Simulation summary

According to HSE06, PdHgKCl6 in C2 has a theoretical band gap of 2.07 eV. According to HSE06, Ta3SnS6 in P63/mcm has a theoretical band gap of 0.00 eV. At the HSE06 level, Sr3AsP in C2/c shows a theoretical band gap of 1.48 eV. According to HSE06, Co5Ba5O13Cl in C2/m has a theoretical band gap of 1.33 eV.